First-principles data

1. AcAt₃ (P6₃/m), (0001)-oriented surface, 12.3 Å thin film: hybrid DFT (HSE06) theoretical direct band gap 3.138 eV
2. ordered Zr₀.₅Ti₀.₅Te₂ (P2/m), Ge on the Te site (next to 1 Ti and 2 Zr), 1/16 substitution: r2SCAN+D3(BJ) substitution energy E_sub 2.4 eV
3. La₂PtPd₃Al₄ (P4̄m2), Ga on the Al site (site 2 of 3), 1/16 substitution: DFT-PBEsol near-Fermi-level density of states (DOS, window half-width ≈ 0.4 eV) 0.731 states/eV per atom
4. rutile molybdenum dioxide (P4₂/mnm), (1 1 0)-oriented surface, 9.8 Å thin film: hybrid DFT (HSE06) near-Fermi-level density of states (DOS, window half-width ≈ 0.2 eV) 0.107 states/eV per atom, spin polarization around the Fermi energy 100 %, largest atomic spin magnetic moment 1.552 Bohr magnetons